Calculations on HfNi2Si2 (I4/mmm) with r²SCAN yield a K0 of 190 GPa.

With r²SCAN, we obtain for Al6CoGa2 (P-62m, no. 189) a K0 of 87 GPa.

With r2SCAN+rVV10, we obtain for Y5InSe4 (I4/m) a K0 of 75 GPa.

Calculations on Ni4P2Y (P42/mnm, no. 136) with PBEsol yield a K0 of 190 GPa.

With r²SCAN, we obtain for SrAu2Ga2 (P4/nmm) a K0 of 77 GPa.

Calculations on As3Be2Ge2P (C2, no. 5) with r²SCAN yield a K0 of 80 GPa.

Calculations on Au4Mn (I4/m, no. 87) with r²SCAN yield a K0 of 142 GPa.

Calculations on GdO6SbTi (P312, no. 149) with r²SCAN yield a K0 of 158 GPa.

Calculations on Na2SiTe4Zn (I-42m, no. 121) with r2SCAN+rVV10 yield a K0 of 27 GPa.

Calculations on CeF5Li (I41/a, no. 88) with r2SCAN+rVV10 yield a K0 of 72 GPa.

Calculations on CSc3Zn (Pm-3m, no. 221) with r²SCAN yield a K0 of 100 GPa.

With r2SCAN+U, we obtain for Ca3Fe2Hf2SiO12 (I41/acd) a K0 of 131 GPa.